Relaxed structures from a DFT study of a Si dangling bond (backed by three C) near the interface of SiO2 on the polar faces of 4H-SiC

They can include metastable forms and reference structures, such as a clean host or a free molecule. Learned potentials proposed many of the starting structures, and made any amorphous part.

A reaction's end (C91H9O63SSi120, net moment 1 μB), relaxed in r2SCAN:
284
Lattice="11.0972 0 0 -0.4268 11.089 0 -0.8096 0.6209 25.9901" pbc="T T T"
C 4.07 4.631 0.515
C 4.935 1.631 0.637
C 3.174 7.621 0.618
C 7.964 1.039 0.725
C 1.89 2.38 0.749
C 0.976 5.299 0.718
C 6.162 6.861 0.694
C 8.279 9.025 0.692
C 2.32 10.557 0.747
C 10.854 0.108 0.752
C 10.017 3.049 0.774
C 7.037 3.887 0.77
C 9.187 6.064 0.803
C 0.186 8.286 0.791
C 5.306 9.813 0.773
Si 3.63 2.894 1.23
Si 2.758 5.85 1.164
Si 6.599 2.172 1.338
Si 5.745 5.128 1.294
Si 7.857 7.319 1.343
Si 4.88 8.082 1.324
Si 1.898 8.815 1.332
Si 7.036 10.318 1.26
Si 1.462 0.658 1.368
Si 0.609 3.576 1.373
Si 8.741 4.315 1.38
Si -0.222 6.582 1.425
Si 9.986 9.496 1.367
Si 4.036 11.039 1.351
Si 9.636 1.362 1.483
C 2.752 5.84 3.118
C 1.47 0.665 3.249
C 6.596 2.148 3.225
C 3.622 2.894 3.156
C 5.732 5.109 3.19
C 7.878 7.316 3.225
C 4.88 8.069 3.208
C 1.906 8.802 3.221
C 10.002 9.518 3.248
C 7.036 10.308 3.181
C 4.036 11.032 3.23
C 9.604 1.385 3.319
C 0.621 3.606 3.251
C 8.738 4.353 3.252
C -0.22 6.569 3.278
Si 3.186 1.174 3.847
Si 5.312 3.383 3.834
Si 2.342 4.122 3.812
Si 7.441 5.591 3.847
Si 4.45 6.338 3.816
Si 1.498 7.069 3.842
Si 6.593 8.568 3.827
Si 6.172 0.425 3.85
Si 0.212 1.892 3.91
Si 8.3 2.629 3.88
Si 10.447 4.841 3.882
Si 9.584 7.801 3.88
Si 3.608 9.303 3.855
Si 0.62 10.023 3.87
Si 8.728 10.748 3.888
C 6.17 0.413 5.743
C 3.184 1.169 5.75
C 5.313 3.377 5.734
C 2.343 4.122 5.724
C 7.443 5.593 5.738
C 4.453 6.34 5.72
C 1.493 7.071 5.739
C 6.59 8.562 5.727
C 3.607 9.3 5.75
C 0.201 1.895 5.785
C 8.298 2.629 5.76
C 10.444 4.847 5.761
C 9.585 7.804 5.762
C 0.622 10.026 5.766
C 8.725 10.752 5.769
Si 1.481 0.665 6.396
Si 9.579 1.393 6.379
Si 6.586 2.134 6.368
Si 3.612 2.889 6.377
Si 0.64 3.626 6.374
Si 8.729 4.359 6.366
Si 5.73 5.108 6.352
Si 2.761 5.841 6.375
Si -0.216 6.576 6.366
Si 7.865 7.325 6.357
Si 4.884 8.063 6.364
Si 1.907 8.795 6.383
Si 10.011 9.529 6.393
Si 7.015 10.275 6.387
Si 4.036 11.022 6.381
C 6.581 2.125 8.249
C 8.731 4.357 8.243
C 5.725 5.11 8.235
C -0.213 6.581 8.244
C 7.861 7.331 8.233
C 1.477 0.668 8.286
C 9.576 1.39 8.251
C 3.61 2.883 8.275
C 0.643 3.628 8.253
C 2.756 5.84 8.274
C 4.884 8.062 8.259
C 1.905 8.795 8.275
C 10.01 9.533 8.278
C 7.014 10.278 8.279
C 4.032 11.018 8.277
Si 10.039 3.106 8.847
Si 6.991 3.856 8.831
Si 9.161 6.115 8.826
Si 7.872 0.917 8.909
Si 4.881 1.649 8.926
Si 1.906 2.4 8.92
Si 4.032 4.606 8.908
Si 1.05 5.346 8.911
Si 6.162 6.829 8.884
Si 3.186 7.564 8.914
Si 0.196 8.299 8.902
Si 8.295 9.045 8.901
Si 5.307 9.783 8.915
Si 2.329 10.521 8.912
Si -0.666 11.265 8.904
C 10.05 3.095 10.709
C 6.982 3.847 10.68
C 9.16 6.122 10.676
C 7.874 0.922 10.821
C 4.877 1.647 10.848
C 1.901 2.408 10.827
C 4.034 4.605 10.81
C 1.047 5.343 10.825
C 6.162 6.828 10.781
C 3.188 7.565 10.822
C 0.189 8.295 10.797
C 8.292 9.044 10.798
C 5.307 9.783 10.819
C 2.323 10.522 10.802
C -0.673 11.274 10.796
Si 8.73 4.355 11.098
Si 1.467 0.674 11.409
Si 9.582 1.426 11.45
Si 6.596 2.163 11.442
Si 5.763 5.088 11.382
Si -0.258 6.563 11.412
Si 7.876 7.298 11.392
Si 1.892 8.794 11.426
Si 10.008 9.545 11.4
Si 7.016 10.28 11.439
Si 3.601 2.894 11.484
Si 0.598 3.623 11.466
Si 2.763 5.839 11.456
Si 4.897 8.06 11.46
Si 4.02 10.999 11.47
C 8.736 4.338 12.82
C 1.467 0.674 13.268
C 5.803 5.073 13.258
C -0.295 6.534 13.327
C 7.889 7.267 13.294
C 1.877 8.796 13.311
C 10.008 9.563 13.271
C 7.014 10.281 13.329
C 9.575 1.454 13.428
C 6.602 2.175 13.374
C 3.585 2.903 13.428
C 0.561 3.631 13.433
C 2.794 5.839 13.362
C 4.912 8.058 13.4
C 4.018 10.984 13.39
Si 7.612 5.424 13.79
Si 8.328 2.87 13.864
Si 10.169 4.791 13.879
Si 4.561 6.3 13.924
Si 1.437 7.054 13.9
Si 9.582 7.824 13.854
Si 0.61 10.045 13.897
Si 8.719 10.785 13.934
Si 6.163 0.432 13.963
Si 3.159 1.145 13.952
Si 0.216 1.875 13.997
Si 5.33 3.413 13.966
Si 2.277 4.163 14.042
Si 6.65 8.529 13.967
Si 3.562 9.233 14.026
C 8.628 4.355 15.13
O 4.846 6.2 15.543
O 9.511 7.995 15.482
O 0.663 10.215 15.546
O 6.065 0.449 15.584
O 2.954 1.033 15.585
O 5.445 3.638 15.602
O 6.963 8.587 15.606
O 8.711 10.55 15.576
O 0.415 1.656 15.662
O 2.192 4.326 15.671
O 3.358 9.039 15.652
Si 8.453 9.041 16.141
Si 1.534 0.552 16.223
H 8.558 4.378 16.214
Si 5.152 4.942 16.534
S -0.063 5.722 16.58
O 2.482 6.803 16.938
Si 6.215 0.762 17.147
H 10.354 1.706 17.052
Si 2.321 5.173 17.09
Si 3.101 8.285 17.077
O 7.435 1.809 17.333
H -0.686 4.794 17.324
H -0.325 6.727 17.425
O 3.861 4.697 17.459
O 4.87 1.453 17.747
O 6.28 5.27 17.653
O 8.744 8.952 17.708
O 4.552 8.201 17.77
O 1.233 11.512 17.825
O 10.013 1.578 17.949
O 6.086 10.425 17.881
O 2.099 9.105 18.064
Si 8.597 2.174 18.395
O 8.725 3.803 18.548
O 1.629 4.629 18.474
Si 5.569 9.084 18.64
O 8.925 6.501 18.771
Si 1.492 10.333 18.936
Si 8.365 8.016 18.969
O 6.761 8.079 19.066
Si 4.568 2.2 19.159
Si 5.85 5.043 19.24
O 3.007 2.554 19.354
O 5.484 3.481 19.411
Si 8.662 5.087 19.547
O 0.071 10.018 19.636
H 4.809 5.943 19.719
O 8.17 1.467 19.787
Si 1.949 3.696 19.75
O 4.836 9.541 19.989
O 0.548 3.029 20.245
O 7.18 5.233 20.161
O 2.511 10.684 20.169
O 5.02 1.142 20.288
O 9.031 8.634 20.286
O 9.779 4.881 20.686
Si 4.064 10.763 20.679
Si -0.991 9.716 20.817
O 2.499 4.596 21.01
Si 8.678 1.179 21.29
Si -0.514 3.621 21.329
O 9.285 11.016 21.319
O 9.518 2.493 21.744
O 1.069 6.687 21.765
O -0.211 9.026 22.058
O 7.358 0.927 22.214
Si 1.66 5.245 22.239
O 4.52 10.667 22.232
O 0.394 4.238 22.544
Si 0.203 7.64 22.752
Si 5.626 11.526 23.07
O 9.967 6.806 23.195
O 2.507 5.54 23.583
O 5.225 1.58 23.825
O 1.139 7.931 24.045
O 8.836 4.463 24.091
O 4.097 3.705 24.216
O 9.772 2.033 24.313
O 5.085 5.987 24.315
O 3.941 8.18 24.261
O 6.679 8.248 24.27
O 2.397 10.117 24.328
O 8.711 10.376 24.323
O 6.163 10.656 24.308
O 0.003 11.234 24.322
O 2.624 1.582 24.356
Si 9.593 5.881 24.463
Si 3.686 5.178 24.632
Si 4.075 2.208 24.743
Si 5.325 7.513 24.816
Si 2.447 8.561 24.76
Si 7.32 9.671 24.83
Si 1.503 11.317 24.895
Si 9.637 11.625 24.879
Si 8.803 3.124 25.037
O 7.45 2.142 25.316
O -0.092 5.669 25.277
O 8.549 6.766 25.344
H 1.001 3.013 25.644
H 6.258 4.499 25.665
H -0.644 8.859 25.686
H 4.463 10.443 25.67

A reaction's end (C91H9O63SSi120, net moment 1 μB), relaxed in r2SCAN:
284
Lattice="11.0972 0 0 -0.4268 11.089 0 -0.8096 0.6209 25.9901" pbc="T T T"
C 4.066 4.636 0.502
C 4.938 1.634 0.642
C 3.175 7.625 0.624
C 7.965 1.042 0.732
C 0.976 5.302 0.724
C 6.163 6.864 0.697
C 8.281 9.027 0.701
C 10.855 0.112 0.76
C 1.89 2.383 0.754
C 10.017 3.053 0.781
C 7.037 3.89 0.774
C 9.188 6.067 0.811
C 0.187 8.29 0.799
C 5.308 9.816 0.78
C 2.322 10.561 0.753
Si 3.631 2.898 1.228
Si 2.758 5.854 1.166
Si 6.6 2.175 1.344
Si 5.743 5.13 1.29
Si 7.858 7.321 1.35
Si 4.882 8.085 1.329
Si 1.9 8.819 1.337
Si 7.037 10.322 1.266
Si 1.463 0.662 1.373
Si 0.609 3.58 1.378
Si 8.741 4.318 1.387
Si -0.222 6.586 1.431
Si 9.987 9.5 1.374
Si 4.038 11.043 1.357
Si 9.637 1.366 1.49
C 2.754 5.843 3.123
C 6.598 2.152 3.232
C 3.623 2.898 3.158
C 5.732 5.112 3.192
C 7.879 7.319 3.233
C 4.882 8.071 3.214
C 1.908 8.806 3.226
C 7.037 10.312 3.189
C 4.039 11.037 3.237
C 1.471 0.669 3.254
C 9.604 1.389 3.326
C 0.621 3.61 3.258
C 8.738 4.357 3.26
C -0.22 6.572 3.285
C 10.002 9.522 3.256
Si 5.314 3.387 3.839
Si 2.342 4.125 3.816
Si 4.453 6.34 3.821
Si 1.498 7.073 3.847
Si 6.595 8.571 3.834
Si 6.174 0.43 3.859
Si 3.187 1.178 3.85
Si 0.212 1.896 3.916
Si 8.301 2.634 3.889
Si 10.447 4.845 3.889
Si 7.441 5.594 3.854
Si 9.584 7.805 3.886
Si 3.61 9.307 3.858
Si 0.621 10.027 3.874
Si 8.729 10.753 3.896
C 5.316 3.381 5.741
C 2.342 4.125 5.73
C 7.445 5.596 5.748
C 4.459 6.341 5.727
C 1.493 7.074 5.744
C 6.594 8.566 5.736
C 6.173 0.421 5.755
C 3.185 1.172 5.753
C 0.201 1.898 5.792
C 8.3 2.634 5.772
C 10.443 4.851 5.77
C 9.585 7.81 5.77
C 3.61 9.304 5.753
C 0.622 10.03 5.769
C 8.726 10.76 5.779
Si 1.481 0.668 6.398
Si 9.582 1.401 6.392
Si 6.59 2.143 6.384
Si 3.614 2.893 6.377
Si 0.637 3.629 6.382
Si 8.73 4.362 6.379
Si 5.735 5.108 6.366
Si 2.764 5.845 6.374
Si -0.218 6.58 6.375
Si 7.868 7.327 6.368
Si 4.886 8.067 6.367
Si 1.909 8.8 6.383
Si 10.01 9.535 6.398
Si 7.017 10.279 6.396
Si 4.038 11.026 6.384
C 7.864 7.331 8.247
C 1.476 0.669 8.287
C 9.579 1.402 8.27
C 6.587 2.137 8.274
C 3.614 2.887 8.272
C 0.638 3.629 8.264
C 8.735 4.361 8.258
C 5.734 5.106 8.255
C 2.76 5.846 8.269
C -0.218 6.587 8.256
C 4.886 8.066 8.261
C 1.908 8.802 8.272
C 10.008 9.543 8.283
C 7.016 10.281 8.289
C 4.036 11.022 8.28
Si 7.878 0.918 8.922
Si 4.882 1.654 8.93
Si 1.911 2.399 8.909
Si 10.031 3.119 8.88
Si 7.014 3.865 8.872
Si 4.03 4.61 8.907
Si 1.056 5.351 8.903
Si 9.157 6.106 8.851
Si 6.161 6.833 8.889
Si 3.187 7.569 8.91
Si 0.198 8.313 8.896
Si 8.296 9.045 8.911
Si 5.308 9.786 8.921
Si 2.332 10.527 8.911
Si -0.668 11.272 8.916
C 7.02 3.859 10.745
C 9.155 6.113 10.711
C 7.881 0.92 10.829
C 4.877 1.651 10.85
C 1.912 2.403 10.802
C 10.045 3.111 10.76
C 4.027 4.61 10.809
C 1.055 5.351 10.806
C 6.154 6.83 10.779
C 3.187 7.574 10.817
C 0.196 8.318 10.78
C 8.291 9.04 10.81
C 5.306 9.784 10.827
C 2.327 10.533 10.801
C -0.676 11.281 10.816
Si 8.758 4.369 11.255
Si 1.469 0.682 11.409
Si 6.599 2.151 11.441
Si 0.635 3.619 11.439
Si 5.754 5.094 11.381
Si 2.76 5.852 11.45
Si -0.248 6.587 11.366
Si 7.86 7.294 11.406
Si 1.9 8.814 11.417
Si 10.007 9.545 11.413
Si 7.017 10.279 11.448
Si 9.579 1.433 11.484
Si 3.596 2.898 11.478
Si 4.893 8.058 11.465
Si 4.021 11.001 11.48
C 8.81 4.374 13.038
C 5.766 5.067 13.237
C -0.262 6.585 13.235
C 1.466 0.691 13.265
C 6.589 2.149 13.337
C 7.849 7.257 13.3
C 1.887 8.826 13.297
C 10.004 9.553 13.292
C 7.01 10.28 13.332
C 3.58 2.913 13.424
C 0.639 3.62 13.358
C 2.768 5.878 13.372
C 4.901 8.043 13.405
C 4.014 10.978 13.408
C 9.564 1.464 13.489
Si 10.415 4.859 13.824
Si 8.253 2.848 13.946
Si 5.326 3.385 13.921
Si 7.524 5.427 13.858
Si 4.539 6.285 13.934
Si 1.41 7.119 13.868
Si 9.551 7.804 13.853
Si 0.608 10.067 13.895
Si 6.157 0.423 13.971
Si 3.161 1.154 13.955
Si 0.229 1.898 14.006
Si 2.286 4.194 14.044
Si 6.622 8.535 13.971
Si 8.715 10.774 13.956
Si 3.564 9.214 14.052
C 7.891 4.185 15.284
H 10.309 4.874 15.306
O 9.294 7.874 15.465
O 0.674 10.301 15.53
O 6.075 0.448 15.593
O 2.985 1.074 15.593
O 5.419 3.512 15.559
O 4.781 6.066 15.559
O 6.853 8.622 15.617
O 8.696 10.506 15.584
O 0.466 1.73 15.673
O 2.07 4.492 15.67
O 3.375 8.905 15.666
S 0.839 7.566 15.862
Si 8.365 9.011 16.148
Si 1.565 0.605 16.24
H 0.262 6.387 16.158
H 7.971 4.236 16.359
Si 5.184 4.8 16.514
H 10.419 1.774 17.103
Si 3.125 8.18 17.142
Si 6.243 0.752 17.161
Si 2.502 5.021 17.162
O 7.455 1.808 17.324
O 3.93 4.323 17.422
O 2.786 6.591 17.387
O 6.26 5.22 17.644
O 8.732 8.955 17.697
O 4.902 1.431 17.785
O 4.619 8.252 17.755
O 1.284 11.499 17.832
O 10.026 1.516 17.95
O 6.161 10.433 17.902
O 2.16 9.073 18.111
O 1.525 4.47 18.33
Si 8.623 2.154 18.387
O 8.755 3.779 18.498
O 8.982 6.482 18.692
Si 5.628 9.09 18.654
Si 8.412 7.984 18.947
Si 1.532 10.311 18.945
O 6.805 8.064 19.084
Si 4.585 2.191 19.188
Si 5.889 5.013 19.25
O 3.018 2.546 19.368
O 5.519 3.458 19.467
Si 8.723 5.076 19.473
O 0.104 10.021 19.64
Si 1.893 3.646 19.693
H 4.833 5.912 19.703
O 8.175 1.464 19.781
O 4.894 9.552 20.002
O 7.244 5.236 20.111
O 0.53 2.957 20.236
O 2.539 10.665 20.187
O 5.019 1.143 20.331
O 9.097 8.585 20.265
O 9.814 4.856 20.639
Si 4.088 10.749 20.696
Si -0.969 9.702 20.806
O 2.427 4.637 20.891
Si 8.678 1.162 21.281
Si -0.517 3.593 21.313
O 9.277 10.991 21.294
O 9.513 2.476 21.751
O 1.056 6.7 21.754
O -0.204 9.04 22.074
O 7.364 0.908 22.214
Si 1.649 5.248 22.183
O 4.532 10.642 22.253
O 0.404 4.225 22.512
Si 0.204 7.646 22.756
Si 5.633 11.517 23.076
O 9.97 6.809 23.201
O 2.534 5.514 23.513
O 5.229 1.575 23.824
O 1.149 7.917 24.049
O 8.838 4.467 24.098
O 4.117 3.704 24.223
O 9.773 2.038 24.322
O 5.087 5.993 24.31
O 3.942 8.184 24.268
O 6.682 8.252 24.276
O 2.392 10.117 24.332
O 8.717 10.377 24.332
O 6.171 10.665 24.328
O 0.005 11.244 24.33
O 2.63 1.585 24.363
Si 9.595 5.885 24.468
Si 3.685 5.179 24.606
Si 4.084 2.206 24.746
Si 5.327 7.516 24.818
Si 2.447 8.563 24.765
Si 7.325 9.672 24.839
Si 1.505 11.322 24.9
Si 9.639 11.629 24.886
Si 8.802 3.128 25.044
O 7.449 2.147 25.323
O -0.089 5.669 25.283
O 8.552 6.77 25.352
H 0.998 3.015 25.649
H 6.259 4.499 25.67
H -0.644 8.864 25.693
H 4.465 10.446 25.677

A reaction's end (C91H9O63SSi120, net moment 1 μB), relaxed in HSE06:
284
Lattice="11.0972 0 0 -0.4268 11.089 0 -0.8096 0.6209 25.9901" pbc="T T T"
C 4.062 4.632 0.525
C 3.166 7.623 0.637
C 7.963 1.047 0.741
C 4.935 1.632 0.655
C 0.969 5.299 0.731
C 6.154 6.863 0.714
C 8.272 9.031 0.711
C 10.85 0.113 0.776
C 1.887 2.381 0.77
C 10.013 3.051 0.8
C 7.031 3.89 0.79
C 9.183 6.067 0.811
C 0.181 8.289 0.813
C 5.304 9.816 0.789
C 2.316 10.56 0.768
Si 3.627 2.895 1.245
Si 2.75 5.85 1.182
Si 5.737 5.129 1.309
Si 4.874 8.086 1.341
Si 7.032 10.327 1.28
Si 1.458 0.661 1.391
Si 6.596 2.175 1.361
Si 0.606 3.578 1.395
Si 8.736 4.319 1.399
Si -0.228 6.584 1.444
Si 7.853 7.322 1.357
Si 1.893 8.818 1.352
Si 9.98 9.499 1.386
Si 4.033 11.042 1.369
Si 9.632 1.364 1.508
C 2.747 5.842 3.13
C 6.591 2.15 3.243
C 3.618 2.896 3.168
C 5.725 5.111 3.204
C 7.873 7.318 3.237
C 4.873 8.071 3.222
C 1.901 8.804 3.237
C 7.031 10.312 3.196
C 4.032 11.035 3.245
C 1.465 0.666 3.267
C 9.599 1.387 3.339
C 0.616 3.607 3.269
C 8.733 4.356 3.268
C -0.225 6.57 3.295
C 9.996 9.52 3.265
Si 5.306 3.385 3.847
Si 2.338 4.124 3.825
Si 4.444 6.34 3.827
Si 6.588 8.57 3.837
Si 6.167 0.427 3.864
Si 3.181 1.177 3.86
Si 0.208 1.894 3.926
Si 8.295 2.632 3.893
Si 10.442 4.843 3.896
Si 7.435 5.594 3.858
Si 1.493 7.071 3.855
Si 9.578 7.803 3.892
Si 3.602 9.305 3.868
Si 0.615 10.025 3.885
Si 8.722 10.749 3.903
C 5.306 3.378 5.743
C 2.338 4.124 5.733
C 7.437 5.594 5.746
C 4.447 6.341 5.728
C 1.488 7.072 5.747
C 6.584 8.564 5.734
C 6.164 0.414 5.753
C 3.178 1.17 5.759
C 0.196 1.896 5.797
C 8.292 2.63 5.77
C 10.438 4.848 5.771
C 9.58 7.805 5.771
C 3.601 9.302 5.759
C 0.616 10.028 5.776
C 8.719 10.752 5.78
Si 1.476 0.667 6.404
Si 9.573 1.394 6.385
Si 6.58 2.135 6.374
Si 3.606 2.89 6.384
Si 0.635 3.628 6.382
Si 8.723 4.36 6.372
Si 5.723 5.109 6.357
Si 2.755 5.843 6.382
Si -0.221 6.577 6.372
Si 7.859 7.326 6.36
Si 4.878 8.065 6.368
Si 1.901 8.796 6.39
Si 10.005 9.529 6.4
Si 7.009 10.275 6.394
Si 4.03 11.023 6.387
C 8.726 4.357 8.246
C 5.719 5.111 8.236
C -0.218 6.581 8.246
C 7.854 7.332 8.233
C 1.471 0.67 8.292
C 9.57 1.391 8.255
C 6.574 2.125 8.252
C 3.603 2.883 8.278
C 0.638 3.629 8.257
C 2.749 5.841 8.277
C 4.878 8.063 8.261
C 1.899 8.796 8.279
C 10.004 9.534 8.282
C 7.007 10.279 8.282
C 4.026 11.018 8.28
Si 10.035 3.105 8.849
Si 6.986 3.857 8.828
Si 9.155 6.116 8.822
Si 7.867 0.917 8.909
Si 4.874 1.65 8.927
Si 1.899 2.402 8.926
Si 4.024 4.606 8.907
Si 1.044 5.345 8.915
Si 6.156 6.83 8.881
Si 3.18 7.564 8.914
Si 0.19 8.299 8.903
Si 8.289 9.045 8.9
Si 5.301 9.783 8.915
Si 2.323 10.521 8.914
Si -0.672 11.265 8.906
C 10.047 3.093 10.707
C 6.978 3.847 10.675
C 9.154 6.124 10.666
C 7.868 0.922 10.815
C 4.869 1.646 10.844
C 1.891 2.411 10.832
C 4.025 4.603 10.804
C 1.04 5.342 10.827
C 6.155 6.828 10.774
C 3.182 7.564 10.819
C 0.183 8.293 10.793
C 8.285 9.043 10.792
C 5.3 9.783 10.815
C 2.316 10.522 10.801
C -0.68 11.273 10.794
Si 8.73 4.357 11.089
Si 1.459 0.674 11.404
Si 9.576 1.427 11.447
Si 6.589 2.162 11.43
Si 5.756 5.086 11.365
Si -0.268 6.56 11.408
Si 7.87 7.296 11.381
Si 1.886 8.793 11.419
Si 10.002 9.543 11.39
Si 7.01 10.28 11.429
Si 3.593 2.894 11.48
Si 0.587 3.627 11.479
Si 2.756 5.838 11.45
Si 4.892 8.059 11.453
Si 4.013 10.998 11.465
C 8.753 4.346 12.808
C 5.794 5.071 13.233
C 1.459 0.674 13.261
C -0.306 6.532 13.313
C 7.881 7.262 13.278
C 1.871 8.794 13.301
C 10.002 9.56 13.26
C 7.009 10.28 13.316
C 9.566 1.456 13.421
C 6.596 2.172 13.351
C 3.58 2.903 13.423
C 2.791 5.839 13.355
C 4.908 8.057 13.389
C 4.012 10.981 13.385
C 0.551 3.636 13.452
Si 8.315 2.877 13.835
Si 7.599 5.415 13.757
Si 9.575 7.819 13.831
Si 6.159 0.432 13.947
Si 3.151 1.143 13.942
Si 5.33 3.411 13.942
Si 10.156 4.801 13.936
Si 4.56 6.297 13.906
Si 1.426 7.052 13.878
Si 6.65 8.527 13.947
Si 0.605 10.043 13.883
Si 8.715 10.781 13.916
Si 0.208 1.873 13.992
Si 2.277 4.165 14.039
Si 3.556 9.227 14.017
C 8.547 4.344 15.101
O 4.866 6.19 15.524
O 9.514 7.965 15.466
O 0.661 10.209 15.528
O 6.074 0.457 15.568
O 2.943 1.031 15.573
O 5.46 3.633 15.575
O 6.973 8.578 15.581
O 3.354 9.018 15.642
O 8.718 10.532 15.554
O 0.406 1.642 15.657
O 2.231 4.346 15.679
Si 8.461 9.026 16.114
Si 1.528 0.54 16.209
H 8.444 4.353 16.182
S -0.085 5.474 16.351
Si 5.214 4.94 16.502
H -0.492 4.338 16.935
H 10.026 6.214 16.878
O 2.48 6.793 16.932
H 10.342 1.649 17.038
Si 6.223 0.754 17.131
Si 2.432 5.176 17.087
Si 3.096 8.279 17.072
O 7.453 1.782 17.33
O 3.943 4.701 17.462
O 6.337 5.262 17.623
O 4.89 1.46 17.732
O 8.748 8.94 17.679
O 4.541 8.202 17.777
O 1.233 11.491 17.81
O 10.022 1.565 17.945
O 6.076 10.414 17.857
O 2.092 9.092 18.055
Si 8.607 2.159 18.391
O 1.653 4.648 18.416
O 8.739 3.786 18.521
Si 5.578 9.078 18.631
O 8.948 6.486 18.72
Si 8.383 8.001 18.937
Si 1.497 10.321 18.927
O 6.777 8.075 19.039
Si 4.588 2.21 19.14
Si 5.888 5.037 19.208
O 3.033 2.593 19.32
O 5.52 3.479 19.391
Si 8.691 5.075 19.509
Si 1.966 3.726 19.71
H 4.849 5.943 19.682
O 0.091 10.019 19.654
O 8.185 1.471 19.789
O 4.871 9.549 19.988
O 7.214 5.234 20.129
O 2.535 10.672 20.143
O 0.573 3.05 20.195
O 5.016 1.151 20.271
O 9.055 8.609 20.253
O 9.792 4.859 20.659
Si 4.081 10.767 20.664
Si -0.988 9.694 20.811
O 2.505 4.634 20.964
Si 8.694 1.17 21.286
Si -0.487 3.61 21.297
O 9.266 10.982 21.307
O 9.576 2.461 21.726
O 1.072 6.687 21.775
O -0.229 9.004 22.062
O 7.372 0.946 22.215
Si 1.676 5.245 22.219
O 4.537 10.688 22.216
O 0.424 4.223 22.506
Si 0.203 7.629 22.766
Si 5.638 11.539 23.066
O 9.978 6.788 23.219
O 2.522 5.516 23.566
O 5.229 1.579 23.834
O 8.834 4.461 24.124
O 1.144 7.927 24.052
O 4.113 3.703 24.241
O 9.752 2.03 24.335
O 5.079 5.995 24.334
O 3.934 8.185 24.286
O 6.672 8.253 24.302
O 2.381 10.117 24.35
O 6.172 10.662 24.299
O 0.001 11.255 24.349
O 2.633 1.58 24.378
O 8.714 10.376 24.356
Si 9.592 5.877 24.49
Si 3.686 5.175 24.64
Si 4.084 2.205 24.759
Si 5.316 7.518 24.839
Si 2.439 8.564 24.779
Si 7.315 9.678 24.849
Si 1.5 11.324 24.918
Si 9.633 11.63 24.906
Si 8.796 3.122 25.068
O -0.099 5.67 25.311
O 7.444 2.147 25.356
O 8.552 6.762 25.369
H 0.996 3.01 25.666
H 6.251 4.501 25.686
H -0.649 8.865 25.709
H 4.464 10.447 25.687
